Simulation summary

trigonal Ni₆AuAg₃Sn₂ (P3m1, No. 156) by PET-OMat-S (machine-learned potential) -> elastic constant C44 30.45 GPa, highest zone-centre vibration of the computed cell 283.1 cm⁻¹, Poisson's ratio (Hill average) 0.353, longitudinal speed of sound in a polycrystal 4.188 km/s, transverse speed of sound in a polycrystal 1.995 km/s, elastic Debye temperature 263.8 K
trigonal TiCo₂P₂ (P3̄m1, No. 164) by PET-OMat-S (machine-learned potential) -> elastic constant C44 87.06 GPa, Poisson's ratio (Hill average) 0.300, longitudinal speed of sound in a polycrystal 6.912 km/s, transverse speed of sound in a polycrystal 3.696 km/s, elastic Debye temperature 521.6 K
rhombohedral Sc₄RuCu₂Ga (R3̄m, No. 166) by PET-OMAD-S (machine-learned potential) -> elastic constant C44 37.82 GPa, Poisson's ratio (Hill average) 0.322, longitudinal speed of sound in a polycrystal 5.079 km/s, transverse speed of sound in a polycrystal 2.604 km/s, elastic Debye temperature 339.1 K
MnCo3Ni3 (P63/m) by SevenNet-0 (machine-learned potential) -> elastic constant C44 66.08 GPa, highest zone-centre vibration of the computed cell 302.6 cm⁻¹, Poisson's ratio (Hill average) 0.315, longitudinal speed of sound in a polycrystal 5.262 km/s, transverse speed of sound in a polycrystal 2.734 km/s, elastic Debye temperature 409.3 K